DFT results

Pmmn RuB2(001) on Pm-3m BaZrO3(100) by r2SCAN+rVV10 (remark: this method failed a lab check: work of separation) => work of interfacial separation 2.18 J/m2
HgCdS2 [Pna21] by r2SCAN+rVV10 => V/N 25.3 Å³ per atom
YGa2(10-11)/KTaO3(110) stack, coincidence cell 2 by r2SCAN+rVV10 with HSE06 band edges (remark: this method failed a lab check: a barrier's change between two metals on one substrate) => barrier height Φ_Bn -0.213 eV, barrier height Φ_Bp 3.64 eV
β-Al0.75In0.25GaO3/β-Al1.5In0.25Ga0.25O3 heterojunction, strained to β-AlGaO3 (−201) by a dielectric-dependent hybrid + spin-orbit coupling (remark: this method failed a lab check: barrier for holes) => VBO (first layer − the second layer) 0.219 eV
Bi2Se3 on phosphorene by r2SCAN+rVV10 with HSE06 band edges (remark: unreliable, as it has next to no gap) => CBO (top layer − the bottom layer) -1.53 eV
NaCl(100)/NaErS2(0001) heterojunction, coincidence cell 2 by r2SCAN+rVV10 with HSE06 band edges (remark: 4f levels left out) => VBO (film − the substrate) -2.28 eV, CBO (film − the substrate) 1.27 eV
CaThB2N4 [R32] by r2SCAN => V/N 11.9 Å³ per atom
LaCuO3(10-14) on a CaTiO3(001) substrate by r2SCAN+rVV10 (remark: this method failed a lab check: work of separation) => work of interfacial separation 2.47 J/m2
InAs(110) on a SrAs(10-10) substrate by r2SCAN+rVV10 => work of interfacial separation 0.961 J/m2, shortest interatomic distance across the interface 2.52 angstrom, interfacial dipole energy 1.83 eV
P63/mmc C(0001) on P42/mnm TaO2(100) by r2SCAN+rVV10 => work of interfacial separation 0.266 J/m2, shortest interatomic distance across the interface 3.00 angstrom, CPD -0.224 eV
monoclinic ZrO2(11-1) on a hexagonal CdSe(10-10) substrate by r2SCAN+rVV10 => work of interfacial separation 0.648 J/m2, shortest interatomic distance across the interface 2.37 angstrom, interfacial dipole energy -0.713 eV
TaS2(0001) on a PtGe(101) substrate by r2SCAN+rVV10 => work of interfacial separation 1.21 J/m2, shortest interatomic distance across the interface 2.38 angstrom, CPD 1.09 eV
Re contact on InP(100) by r2SCAN => interfacial energy per unit area (γ_int) 0.857 J/m2
GaAs0.25Sb0.75/AlAs on AlAs0.77Sb0.23(001) by HSE06 + spin-orbit coupling => CBO (second layer − the first layer) -0.174 eV, VBO (first layer − the second layer) 1.29 eV, calculated band gap of the first layer 0.697 eV, calculated band gap of the second layer 1.81 eV
W6RuC7 [P63/mmc] by r2SCAN => V/N 10.3 Å³ per atom
Cd contact on BeTe(110) by r2SCAN with HSE06 band edges (remark: this method failed a lab check: a barrier's change between two contacts on one III–V crystal; this method failed a lab check: a barrier's change between two nitrides or other such compounds on Si or Ge) => barrier height Φ_Bn 1.92 eV, barrier height Φ_Bp 0.486 eV
1L-ZrS3/Pt(110) by r2SCAN+rVV10 (remark: the sheet didn't stay whole) => energy per unit area to separate the interface into unrelaxed slabs 2.33 J/m2, interfacial spacing 1.98 angstrom, work function Φ of the contact 5.37 eV, vacuum level with the sheet relative to that without it -0.365 eV
P-3m1 MgI2(0001) on P63/mmc SrIn2P2(0001) by r2SCAN+rVV10 => work of interfacial separation 0.440 J/m2, shortest interatomic distance across the interface 3.74 angstrom, interfacial dipole energy -0.474 eV
Ta2GaC(0001) on an AlN(0001)A substrate by r2SCAN+rVV10 => shortest interatomic distance across the interface 2.08 angstrom, interfacial dipole energy 0.0991 eV
Fm-3m TiN(100) on Immm V3B4(001) by r2SCAN+rVV10 => work of interfacial separation 5.97 J/m2, shortest interatomic distance across the interface 1.97 angstrom, CPD -1.26 eV
CdO(100)/TeO2(101) heterojunction by r2SCAN+rVV10 with HSE06 band edges => VBO (film − the substrate) 0.646 eV, CBO (film − the substrate) -2.60 eV
Ag(100)/La2O2S(0001) stack by r2SCAN+rVV10 with HSE06 band edges (remark: this method failed a lab check: a barrier's change between two metals on one substrate) => barrier height Φ_Bn 1.81 eV, barrier height Φ_Bp 2.27 eV
PbI2(0001) [4H polytype]/Ag2SiS3(10-1) heterojunction by r2SCAN+rVV10 with HSE06 band edges => VBO (film − the substrate) -0.260 eV, CBO (film − the substrate) -0.568 eV
NaI(100)/KBr(100) heterojunction by r2SCAN+rVV10 with HSE06 band edges => VBO (film − the substrate) 1.27 eV, CBO (film − the substrate) 0.224 eV